Computed values

r2SCAN+rVV10 run on rutile-type TiO2 with 2 substitutional Sc on the Ti sublattice and 1 vacancy on the O sublattice per 8-formula-unit cell, lowest arrangement found, (101) film clamped to the lattice of SnO2, space group P1 (remark: not checked against measurements; the film keeps a shear from its dopants' order) finished: film in-plane strain set through the basal cell parameter (positive in tension) = 2.37 %, ε_in-plane imposed through lattice constant c (tensile strain positive) = 4.79 %
DFT (LDA) run on rutile TiO2 with 1 Al_Ti and 1 H_i per 8-f.u. cell, lowest arrangement found, (101) film clamped to the lattice of SnO2, space group P1 (remark: not checked against measurements; for one orientation of the dopants; the film keeps a shear from its dopants' order) finished: film in-plane strain set through the basal cell parameter (positive in tension) = 4.09 %, ε_in-plane imposed through lattice constant c (tensile strain positive) = 9.56 %